DFT results

Formula	Space group	Case	Theory	Remark	Result
C2 Mo3 N2 Ti5	C2	sheared by +2.25% between the [100] and [010] axes	optB88-vdW	-	electronic density of states near the Fermi level (within about 0.4 eV) 0.632 states/eV per atom
MnPd8	I4/mmm	no spin	r2SCAN	-	electronic density of states near the Fermi level (within about 0.4 eV) 1.651 states/eV per atom; ΔE vs. FM start 2971 meV per Mn atom
Hf1 Se6 Te2 Zr3	P3m1	-	r2SCAN+D3(BJ)	-	electronic density of states near the Fermi level (within about 0.4 eV) 0.183 states/eV per atom
Ga3Al3N5P	Pmm2	-0.5% uniaxial strain along [010]	LDA	-	electronic density of states near the Fermi level (within about 0.4 eV) 0.043 states/eV per atom
Ti6TaAl5	Cmmm	-	vdW-DF-cx	-	electronic density of states near the Fermi level (within about 0.4 eV) 0.884 states/eV per atom
NbW3Se7Te	P3m1	-1.5% uniaxial strain along [1-100]	HSE06+D3(BJ)	-	electronic density of states near the Fermi level (within about 0.4 eV) 0.223 states/eV per atom; strain energy per atom 1.218 meV atom⁻¹; σ<sub>uniaxial</sub> (tensile > 0) -1.615 GPa
As3 Bi3 Nb4 Ta2	Cm	(100) in-plane biaxial strain of +1.5%	r2SCAN	-	electronic density of states near the Fermi level (within about 0.4 eV) 0.409 states/eV per atom; strain energy per atom 6.716 meV atom⁻¹; average of the two in-plane principal stresses (tension taken as positive) 3.579 GPa
Ir2Rh4Al3Ga3	Pmmm	-	vdW-DF-C09	doubtful: the average over energy may be far from the value at the Fermi level itself, and can even change the other way	electronic density of states near the Fermi level (within about 0.4 eV) 0.382 states/eV per atom
CaV4O10	Pmm2	spins alternating (100) planes	vdW-DF2	-	electronic density of states near the Fermi level (within about 0.4 eV) 0.228 states/eV per atom; degree of spin polarisation around E<sub>F</sub> 25.41 %; highest spin magnetic moment among all atomic sites 0.695 μ_B
Cu4 Ge1 Si3 Zr4	Pm	with the lattice vectors of Zr<sub>4</sub>Ir<sub>4</sub>Si<sub>3</sub>Ge	HSE06	-	electronic density of states near the Fermi level (within about 0.4 eV) 0.338 states/eV per atom
Ni1 Se4 W1	P2/c	[100] axis strained uniaxially by -0.75%	HSE06	-	electronic density of states near the Fermi level (within about 0.4 eV) 0.470 states/eV per atom
Se8 Ta1 W3	P-6m2	(0001) in-plane biaxial strain of -1.6%	LDA	-	electronic density of states near the Fermi level (within about 0.4 eV) 0.230 states/eV per atom